formula; symmetry; case; theory; remark; result
Ba3Cu4Sb4; C2/m; (311) surface; r2SCAN meta-GGA; -; surface energy 0.55 J m-2
monoclinic IrMn3Sc2; C2/m; -; r2SCAN meta-GGA; 31% if the elements aren't told apart; area fraction of the dominant facet family in the Wulff shape 19 %
monazite-type CaSeO4; P21/c; ion: Mn2+, site: Ca; r2SCAN+U, scaled to measurement; -; Mn²⁺ luminescence energy from r2SCAN+U 2.07 eV
monoclinic In3SiCN3(010) slab; Pm; -; r2SCAN meta-GGA; -; surface energy 1.52 J m-2
tetragonal TaHfN2; P4/mmm; -; r2SCAN+rVV10; -; ΔE_f -1.51 eV/atom
monoclinic Rh2Th5(010) slab; C2/c; -; r2SCAN meta-GGA; -; E_vac − E_F 3.24 eV
tetragonal Sn2ZnMgAs4; I-4; -; r2SCAN+rVV10; -; K_0 60 GPa
orthorhombic Zn4CdTe4Se; Imm2; -; r2SCAN+rVV10; -; calculated minimum vertical gap between the valence and conduction bands 1.56 eV
rhombohedral Au5Cu9; R-3m; -; r2SCAN meta-GGA; -; "calculated density 13.26 g cm⁻³; E_hull (compound itself excluded from the hull) 108 meV/atom; crystal binding energy relative to isolated atoms 3.65 eV/atom; density of states at the Fermi energy 0.34 per eV per atom"
hexagonal ScCsTe2; P63/mmc; no spin; r2SCAN meta-GGA; -; "calculated density 4.97 g cm⁻³; crystal binding energy relative to isolated atoms 3.78 eV/atom"
monoclinic Ni4Co3Hf2(001) slab; C2/m; -; r2SCAN meta-GGA; -; E_vac − E_F 4.64 eV
trigonal Ga2MgTe4; P-3m1; -; HSE06+D3; -; total magnetic moment per atom 0.00 μ_B/atom
wolframite-type NbScO4; -; -; HSE06 (on a learned potential's structures, which DFT didn't relax again where its forces were small, with any size correction from that potential's own relaxations, and in HSE06's lattice); -; HSE06 migration barrier of interstitial H along the lowest-energy path 0.801 eV
orthorhombic HfScSi2; Amm2; -; r2SCAN meta-GGA; -; "calculated density 6.68 g cm⁻³; E_hull (compound itself excluded from the hull) 17 meV/atom; crystal binding energy relative to isolated atoms 5.80 eV/atom; density of states at the Fermi energy 0.37 per eV per atom"
hexagonal ZnMg8N6; P63/mcm; -; the study of doping limits (r2SCAN, against HSE06's band edges); -; "n-type Fermi-level pinning position below the conduction band edge -0.32 eV; VBM-referenced Fermi energy at the hole-doping limit 0.19 eV"
NaErP2S6; P-31c; -; r2SCAN+rVV10; -; "calculated density 3.22 g cm⁻³; E_hull (compound itself excluded from the hull) 37 meV/atom"
half-Heusler ZrIrAs; F-43m; (110) surface; r2SCAN meta-GGA; -; E_vac − E_F 3.83 eV
orthorhombic CdAsP; I212121; -; r2SCAN+rVV10; -; total magnetic moment per atom 0.00 μ_B/atom
hexagonal BeBaSiO4(10-10) slab; P63; -; r2SCAN meta-GGA; -; surface energy 0.97 J m-2
HfMoN2; Pnma; -; r2SCAN meta-GGA; -; atomic volume 10.8 Å³/atom
orthorhombic Cd3TeS2; Cmc21; -; HSE06 hybrid DFT; -; calculated E_g 1.95 eV
Al2Si2O7; C2/c; -; DD-RSH-CAM; -; calculated E_g 9.75 eV
rhombohedral NiSr2Si(0001) slab; R3m; -; BEEF-vdW, on RPBE's structures; -; energy of adsorption E_ad of oxygen at the BEEF-vdW level -2.07 eV
cubic AlGa26N27; Fm-3m; -; r2SCANh; -; atomic volume 9.2 Å³/atom